First-principles data

## RuCo₂Ni₂Si₁₀ in R3̄m, -1% equibiaxial strain in (0001)
SevenNet-l3i5 (machine-learned potential) results
E(ε) − E(0): 1.242 meV atom⁻¹
average in-plane stress (tensile positive): -1.450 GPa

## 2H-CuInO₂ in P6₃/mmc, -3.6% equibiaxial strain in (0001)
GGA-PBEsol results
E(ε) − E(0): 23.70 meV atom⁻¹
average in-plane stress (tensile positive): -7.639 GPa

## TiVSn₂S₈ in C2/m
MACE-MPA-0 (machine-learned potential) results
K0: 43 GPa

## LaPt2GeSi in Pmm2
PET-OMat-S (machine-learned potential) results
K0: 129 GPa

## ordered Ge₀.₇₅Si₀.₂₅O₂ in Cmmm, ε_biax = +3% in the (001) plane, all other strains zero
GGA-PBEsol results
remark: without LO-TO splitting
ω_max(Γ): 776 1/cm

## Ag₅AsBr₂ in R3̄m
GGA-PBE results
DOS within ~0.2 eV of EF: 0.179 states/eV per atom

## GeSi₁₁ in Pmm2
GFN1-xTB (tight binding) results
lowest optical phonon frequency at Γ (imaginary shown as negative): 79.14 1/cm

## Ta₂Se₈I in I422, ε_biax = +1.6% in the (001) plane, all other strains zero
PET-OMat-S (machine-learned potential) results
E(ε) − E(0): 1.384 meV atom⁻¹
average in-plane stress (tensile positive): 0.461 GPa

## Ba2ZrRuO6 in Fm-3m, at 1.5 GPa
LAK results
DOS within ~0.2 eV of EF: 0.256 states/eV per atom
spin polarization near the Fermi level: -100 %
maximum site-projected spin moment: 1.489 Bohr magnetons

## Co2Ni2Cu in R3m
GGA-PBEsol results
remark: doubtful: it includes the strain energy of another functional's geometry
formation energy: 0.05 eV/atom

## zinc-blende ZnS in F-43m
HSE results
calculated lowest direct bandgap: 3.483 eV
observed: band gap 3.8 eV (cubic, single crystal)

## LaYAl₂O₆ in R32, ε_[0001] = -2.4%, uniaxial
HSE results
calculated VBM–CBM gap: 6.15 eV

## MgLu₂Al in Fm3̄m
MACE-MPA-0 (machine-learned potential) results
mean atomic volume: 23.6 Å³ per atom

## KTaO₃ in Pm3̄m, -1% equibiaxial strain in (001)
GGA-PBE results
remark: doubtful
hole effective mass mh* harmonically averaged over directions: 1.498 m_e

## NaAuClI in Pmm2, keeping the CuAuClI lattice
PBE+D3(BJ) results
average of the 8 shortest interatomic distances from the Na site: 2.792 angstrom

## ordered Cd₀.₅Hg₀.₅O in P4/mmm
GGA-PBEsol results
DOS within ~0.2 eV of EF: 0.179 states/eV per atom
average Fermi velocity: 3.558 10⁵ m/s

## In₂AlN₃ in Cmc2₁, +2% equibiaxial strain in (001)
GGA-PBE results
E(ε) − E(0): 9.271 meV atom⁻¹
average in-plane stress (tensile positive): 5.376 GPa

## MgAl in R3̄m
MEAM (force field) results
remark: without LO-TO splitting
ω_max(Γ): 293 1/cm

## GeSi₂ in Cm, at p = 4 GPa
SevenNet-0 (machine-learned potential) results
mean atomic volume: 20.6 Å³ per atom

## Lu₂IrCoC₂ in Pmmm
GGA-PBEsol results
lattice parameter a: 3.563 angstrom
unit-cell parameter b: 3.789 angstrom
lattice parameter c: 6.431 angstrom
density ρ: 11.96 g cm⁻³
mean nearest-neighbor separation: 2.033 angstrom

## Sc₂VN₃ in P3̄m1
DFT-LDA results
DOS within ~0.2 eV of EF: 0.270 states/eV per atom

## Cd5Mg2S7 in R3m
r²SCAN results
remark: doubtful: it includes the strain energy of another functional's geometry
formation energy: -1.03 eV/atom

## HfMoTiN₃ in Imm2
GGA-PBE results
first-shell Mo bond distance (max.): 2.325 angstrom

## Sr₂TiRuO₆ in I4/m, ε_[001] = -1.5%, uniaxial
GGA-PBEsol results
lattice parameter a: 5.529 angstrom
lattice parameter c: 7.703 angstrom
density ρ: 5.926 g cm⁻³
mean nearest-neighbor separation: 2.082 angstrom
minimum first-shell distance around O: 1.913 angstrom
first-shell O bond distance (max.): 1.965 angstrom